Simulation summary

MoPt in P4/mmm, no. 123, (101)-oriented surface, 11.3 Å film by DFT-LDA (remark: doubtful: it includes the strain energy of another functional's geometry) -> γ_surf 2.65 J m⁻²